Calculated properties

formula; symmetry; system; functional; remark; result
IrRhZn4Si2(11-20); P-6m2, No. 187; 6.0 Å film; HSE06; doubtful; density of electronic states g(E) within roughly 0.2 eV on either side of the Fermi level 0.344 states/eV per atom
AuAgSb; F-43m; -; HSE06; -; "density of electronic states g(E) within roughly 0.2 eV on either side of the Fermi level 0.302 states/eV per atom; mean Fermi velocity ⟨v_F⟩ 10.96 10⁵ m/s"
La2AuCu; Pmn21; -; LDA; -; density of electronic states g(E) within roughly 0.2 eV on either side of the Fermi level 0.684 states/eV per atom
TiSiGe(010); Fdd2, No. 43; 8.6 Å film; PBEsol; -; density of electronic states g(E) within roughly 0.2 eV on either side of the Fermi level 0.903 states/eV per atom
V3P(110); I-4, No. 82; 13.1 Å film; HSE12s; -; density of electronic states g(E) within roughly 0.2 eV on either side of the Fermi level 0.477 states/eV per atom
In4SbTe3(100); I4/mmm, No. 139; 12.3 Å film; r2SCAN; -; density of electronic states g(E) within roughly 0.2 eV on either side of the Fermi level 0.339 states/eV per atom
Ba5O4(101); I4/m, No. 87; 9.3 Å film; AM05; -; density of electronic states g(E) within roughly 0.2 eV on either side of the Fermi level 0.418 states/eV per atom
Nb2CSSe; P3m1; sheet, 1 layer; r²SCAN+rVV10; -; density of electronic states g(E) within roughly 0.2 eV on either side of the Fermi level 0.230 states/eV per atom
orthorhombic PtSi; -; -; WC; -; density of electronic states g(E) within roughly 0.2 eV on either side of the Fermi level 0.228 states/eV per atom
YNi2Zn4; -; (100) thin film, about 10 Å thick (on the ordered crystal's own axes); mBEEF; -; density of electronic states g(E) within roughly 0.2 eV on either side of the Fermi level 0.502 states/eV per atom
Be6NiZn; R-3m; -; r²SCAN+rVV10; -; density of electronic states g(E) within roughly 0.2 eV on either side of the Fermi level 0.182 states/eV per atom
IrPt8; I4/mmm; -; v2-sregTM; -; density of electronic states g(E) within roughly 0.2 eV on either side of the Fermi level 1.781 states/eV per atom
Ta2W4Mo(010); Cm, No. 8; 11.2 Å film; MGGAC; -; density of electronic states g(E) within roughly 0.2 eV on either side of the Fermi level 0.549 states/eV per atom
Sr2RhGa6(10-10); P-3m1, No. 164; 10.4 Å film; PBEsol; -; density of electronic states g(E) within roughly 0.2 eV on either side of the Fermi level 0.469 states/eV per atom
LaZnAs2(100); P4/nmm, No. 129; 4.1 Å film; HSE06; doubtful; density of electronic states g(E) within roughly 0.2 eV on either side of the Fermi level 0.397 states/eV per atom
MgYPt2Si2; P-3m1; (11-20) surface, 6.3 Å film; r2SCAN; doubtful; density of electronic states g(E) within roughly 0.2 eV on either side of the Fermi level 0.543 states/eV per atom